## rhombohedral Nb₇Ir₆ intermetallic [R3̄m]
DFT (r2SCAN) results
average DOS within approximately ±0.4 eV of the Fermi level: 0.811 states/eV per atom

## (112̄0)-oriented trigonal magnesium indium vanadium chloride MgInVCl₆ surface [P312], 6.3 Å film
DFT-PBEsol results
net spin moment: 0.22 μB per atom

## Si2Te2I [P-1], sheet, 1 layer
DFT (LDA) results
computed VBM–CBM gap: 1.35 eV

## orthorhombic TiPt₄ intermetallic [Imma]
PET-OMat-S (machine-learned potential) results
formation energy: -0.65 eV/atom

## (100)-oriented tetragonal silver mercury aluminum selenide AgHg₂AlSe₄ surface [I4̄2m], 6.0 Å film
PBEsol+D3 results
E_vac − E_VBM: 5.77 eV

## ScNb2Al [P4/mmm]
DFT (r2SCAN) results
lattice constant a: 4.011 Å
cell parameter along the c axis: 4.575 Å

## monoclinic Sc₆As₅Se [C2/m]
HISS results
volume: 20.3 Å³ per atom

## tetragonal Y₂AuCu₄Ga₃ intermetallic [P4̄m2], neutral V(Ga) defect (5-fold site), 30-atom cell, from the pure elements
DFT-PBEsol results
ΔE_f: 1.35 eV

## rhombohedral BaAu₂In intermetallic [R3̄m]
DFT-PBEsol results
average DOS within approximately ±0.4 eV of the Fermi level: 0.532 states/eV per atom

## monoclinic SrMg₇Al₅ intermetallic [Cm], neutral V(Mg) defect (next to 5 Al, 5 Mg and 2 Sr), 26-atom cell
DFT-PBEsol results
average DOS within approximately ±0.4 eV of the Fermi level: 0.420 states/eV per atom

## Hf2ZnC [Cmcm]
PET-MAD-S 1.6 (machine-learned potential) results
formation energy: -0.72 eV/atom

## monoclinic ordered Hf₀.₇₅Ti₀.₂₅Se₁.₅Te₀.₅ [P2/m], Sb(Se) defect (next to 3 Hf), 1 in 24
SevenNet-0 (machine-learned potential) results
remark: doubtful: it includes the strain energy of another functional's geometry
substitution energy E_sub: 1.88 eV

## wolframite-type GaTaO₄ [P2/c], Hg(Ga) defect, 1 in 4
LDA+U results
remark: doubtful: the moment doesn't fit the electron count, so bands are partly filled on this k-mesh
cell spin magnetic moment: 0.671 Bohr magnetons
highest spin magnetic moment among all atomic sites: 0.129 Bohr magnetons

## (110)-oriented cubic Ba₂SrSeO₆ surface [Fm3̄m], 8.8 Å film
DFT (r2SCAN) results
γ_surf: 1.26 J/m²

## TaMoS2Se2 [P2/m]
EV93 results
computed VBM–CBM gap: 0.00 eV

## Hf3Ir2Au3 [P-62m]
DFT (r2SCAN) results
lattice constant a: 7.285 Å
cell parameter along the c axis: 3.177 Å

## orthorhombic La₅Ru₂Zn intermetallic [Fmmm], neutral V(Zn) defect, 32-atom cell
hybrid DFT (HSE06) results
average DOS within approximately ±0.4 eV of the Fermi level: 0.777 states/eV per atom

## rhombohedral zirconium sulfide ZrS₂ [R3̄m], ultrathin sheet, 1 layer
r²SCAN+D3(BJ) results
electron affinity χ: 5.24 eV

## cubic HfRuFeGa intermetallic [F4̄3m], (110) surface, 8.6 Å film
DFT (r2SCAN) results
mean nearest-neighbor separation: 2.587 Å
separation of the film's two opposite outermost atomic planes: 6.668 Å
closest atom–atom distance: 2.545 Å

## Ti4CO5 [P-1], neutral Ti vacancy (next to 2 C and 4 O), 30-atom cell
DFT (r2SCAN) results
mean radial displacement of the defect's first coordination shell (positive outward): 0.119 Å
largest displacement of a host atom: 0.247 Å

## trigonal cobalt aluminum silicide Co₂AlSi₂ [P3̄m1], Li(Co) defect, 1 in 12
r²SCAN-L results
remark: doubtful: it includes the strain energy of another functional's geometry
substitution energy E_sub: 1.30 eV

## tetragonal ordered GaAs₀.₈Sb₀.₂ [I4̄m2]
hybrid DFT (HSE06) results
computed widest DOS gap near the Fermi level E_F: 0.952 eV
computed HOMO-LUMO energy gap ΔE_HL: 0.952 eV

## tetragonal La₃YGa₄ intermetallic [P4/mmm], neutral Cᵢ defect, 32-atom cell
DFT-PBEsol results
average DOS within approximately ±0.4 eV of the Fermi level: 0.627 states/eV per atom

## Ba2MgRuO6 [Fm-3m], Mn substituting for Ru, 1 in 4
PBEsol+DMFT results
remark: not the ground state
largest screened d-shell local moment in the paramagnetic phase: 2.854 Bohr magnetons
maximum equal-time d-shell moment: 3.116 Bohr magnetons

## Al11RhO18 [P-1], far pair
DFT-PBEsol results
computed widest DOS gap near the Fermi level E_F: 2.277 eV
computed HOMO-LUMO energy gap ΔE_HL: 2.277 eV

## cubic GdAgCu₄ intermetallic [F4̄3m], neutral Hᵢ defect, 24-atom cell
WC results
average DOS within approximately ±0.4 eV of the Fermi level: 0.462 states/eV per atom
spin polarization around the Fermi energy: -10.33 %
cell spin magnetic moment: 28.66 Bohr magnetons
highest spin magnetic moment among all atomic sites: 6.961 Bohr magnetons

## tetragonal MgIn₂Ga₂ intermetallic [P4/mbm], (100) surface, 3.6 Å film
hybrid DFT (HSE06) results
computed VBM–CBM gap: 0.00 eV

## rhombohedral Mg₂Ga intermetallic [R32], (101̄0) surface, 9.2 Å film
DFT-PBEsol results
mean nearest-neighbor separation: 2.860 Å
separation of the film's two opposite outermost atomic planes: 7.814 Å
closest atom–atom distance: 2.726 Å

## tetragonal ordered ScHf₀.₅Zr₁.₅Zn₃ [I4mm]
PET-MAD-S 1.6 (machine-learned potential) results
isotropic aggregate V_S: 1.962 km/s
elastic Debye temperature θ_D: 249.9 K

## rhombohedral Ga₇N₃As₄ [R3], O(N) defect, 1 in 6
DFT-PBEsol results
substitution energy E_sub: -1.33 eV

## monoclinic ordered Mg₀.₄Cd₀.₄Zn₀.₂S [Cm]
r²SCAN+SOC results
remark: doubtful
orientationally averaged effective hole mass (harmonic average): 0.567 m_0

## (100)-oriented orthorhombic ordered In₀.₈Al₀.₂P₀.₂Sb₀.₈ surface [Imm2], 4.4 Å film
hybrid DFT (HSE06) results
γ_surf: 0.36 J/m²